1. InAlAs (In fraction 0.8125)/MgSTe (Te fraction 0.25) interface (substrate: InP(110)): HSE06 + SOC (remark: this method failed a lab check: barrier for electrons) electron barrier from the first layer into the second 0.879 eV
2. Ca0.5Pb0.5Zr0.25Ti0.75O3/calcium stannate interface (substrate: NdScO3(001)): a dielectric-dependent hybrid + SOC (remark: this method failed a lab check: barrier for electrons) electron barrier from the first layer into the second 0.312 eV
3. β-AlGaO3/β-(Al0.375Ga0.625)2O3 interface (substrate: β-(Al0.375Ga0.625)2O3(010)): a dielectric-dependent hybrid + SOC electron barrier from the first layer into the second -0.334 eV, calculated first layer's gap 6.336 eV, calculated second layer's gap 5.973 eV
4. GaAsSb (Sb fraction 0.8125)/indium arsenide interface (substrate: InAs(110)): HSE06 + SOC electron barrier from the first layer into the second -0.626 eV, hole barrier from the first layer into the second 0.549 eV, calculated first layer's gap 0.377 eV, calculated second layer's gap 0.300 eV